DFT results

[PBEsol ΔSCF on r2SCAN+rVV10 geometries] Si(100)-(2×1), with one OH and one H on each dimer, and every OH on the same side of the row, surface Si atom (bonded to O and 3 Si; 2.6 Å below the adsorbate-free surface's top heavy atom) beside reacted H2O2 (split into 2 × OH (on Si)), coverage 0.85 per nm² (remark: other products may be lower): Si 2p3/2 binding energy (referenced to the vacuum level of the adsorbate-free surface, calibrated to one measured line) = 104.51 eV, Si 2p3/2 binding energy shift relative to the substrate peak = 0.80 eV